Computed values

optB86b-vdW gives a parallel bilayer of boron phosphide on MoS2 sliding from AbA Bc to AbA Ca stacking (sites lettered from the bottom, anions in capitals, strained to a common lattice) (remark: not checked against measurements; only one of the two stackings is stable, so it can't switch) a change in the electrostatic potential step (vacuum above minus below) of -21.6 mV and a switchable 2D polarization (half the magnitude of the change in the vertical dipole per area) of 0.096 pC/m.
HSE06-D3(BJ) on r²SCAN+rVV10 geometries gives a bilayer of WSSe (Se-W-S from the bottom) on MoSSe (S-Mo-Se from the bottom) sliding from AbA BaB to AbA CbC stacking (sites lettered from the bottom, anions in capitals, strained to a common lattice) (remark: not checked against measurements) a change in the electrostatic potential step (vacuum above minus below) of -2.9 mV and a switchable 2D polarization (half the magnitude of the change in the vertical dipole per area) of 0.013 pC/m.
rev-vdW-DF2 predicts that a parallel bilayer of SnS2 on H-MoTe2 sliding from AbA BcA to AbA CaB stacking (sites lettered from the bottom, anions in capitals, strained to a common lattice) (remark: not checked against measurements; rough, as the gap is nearly or fully closed) has a change in the electrostatic potential step (vacuum above minus below) of 84.1 mV and a switchable 2D polarization (half the magnitude of the change in the vertical dipole per area) of 0.372 pC/m.
HSE06-D3(BJ) on r²SCAN+rVV10 geometries gives bilayer MoS2 (0° twist, sliding from AbA BcB to AbA CaC) (at +4% biaxial strain, sites lettered from the bottom, anions in capitals) (remark: not checked against measurements) a change in the electrostatic potential step (vacuum above minus below) of 121.8 mV and a switchable 2D polarization (half the magnitude of the change in the vertical dipole per area) of 0.539 pC/m.
HSE06-D3(BJ) on r²SCAN+rVV10 geometries gives a bilayer of WSSe (Se-W-S from the bottom) on WSSe (S-W-Se from the bottom) sliding from AbA BcB to AbA CaC stacking (sites lettered from the bottom, anions in capitals) (remark: not checked against measurements) a change in the electrostatic potential step (vacuum above minus below) of 66.3 mV and a switchable 2D polarization (half the magnitude of the change in the vertical dipole per area) of 0.294 pC/m.
HSE06-D3(BJ) on r²SCAN+rVV10 geometries gives a parallel bilayer of H-MoTe2 sliding from AbA BcB to AbA CaC stacking (sites lettered from the bottom, anions in capitals) (remark: not checked against measurements) a change in the electrostatic potential step (vacuum above minus below) of 102.2 mV and a switchable 2D polarization (half the magnitude of the change in the vertical dipole per area) of 0.453 pC/m.